## GaBP2 (#156), +2% uniaxial strain along [1-100]
DFT-r2SCAN results
softest optical mode frequency at q = 0 (negative if unstable): 128.7 cm-1
directionally averaged lattice thermal conductivity κL at 300 K: 46.72 W/m·K
lattice thermal conductivity perpendicular to the c axis at 300 K: 47.97 W/m·K
lattice contribution to the c-axis thermal conductivity at 300 K: 44.21 W/m·K
orientation-averaged phonon thermal conductivity at 300 K for isotopically pure material: 49.96 W/m·K

## Hf4CO3 (#123)
MACE-MPA-0 (machine-learned potential) results
softest optical mode frequency at q = 0 (negative if unstable): -62.04 cm-1

## LiAsCO (#63)
r²SCAN+D3(BJ) results
softest optical mode frequency at q = 0 (negative if unstable): 75.42 cm-1
mean clamped-ion dielectric constant: 3.872
static refractive index n(0) averaged over directions: 1.968

## B19′ NiTi, -2% uniaxial strain along [100]
DFT-PBEsol results
softest optical mode frequency at q = 0 (negative if unstable): 155.1 cm-1

## Cu2ZnHfSe4 (I-42m)
DFT-r2SCAN results
softest optical mode frequency at q = 0 (negative if unstable): 51.53 cm-1

## La3FeBi (R3m)
AM05 results
softest optical mode frequency at q = 0 (negative if unstable): 54.26 cm-1

## HfMo3Ga2C2 (P3m1)
SevenNet-l3i5 (machine-learned potential) results
softest optical mode frequency at q = 0 (negative if unstable): 53.40 cm-1

## tin monoselenide (#139), at 2 GPa
DFT (LDA) results
softest optical mode frequency at q = 0 (negative if unstable): 43.12 cm-1

## chromium monosulfide (#194)
DFT-HSE06 results
remark: not the ground state
softest optical mode frequency at q = 0 (negative if unstable): -804.8 cm-1

## rocksalt chromium monocarbide, -1.6% biaxial strain in the (110) plane
DFT-r2SCAN results
softest optical mode frequency at q = 0 (negative if unstable): 435.7 cm-1

## ordered Cd0.8Zn0.2S (#119)
DFT-r2SCAN results
softest optical mode frequency at q = 0 (negative if unstable): 42.16 cm-1
directionally averaged lattice thermal conductivity κL at 300 K: 8.604 W/m·K
lattice thermal conductivity perpendicular to the c axis at 300 K: 9.383 W/m·K
orientation-averaged phonon thermal conductivity at 300 K for isotopically pure material: 8.922 W/m·K

## r-boron monosulfide
rev-vdW-DF2 results
softest optical mode frequency at q = 0 (negative if unstable): 203.4 cm-1
directionally averaged lattice thermal conductivity κL at 300 K: 134.8 W/m·K
lattice thermal conductivity perpendicular to the c axis at 300 K: 199.2 W/m·K
lattice contribution to the c-axis thermal conductivity at 300 K: 6.077 W/m·K
orientation-averaged phonon thermal conductivity at 300 K for isotopically pure material: 149.4 W/m·K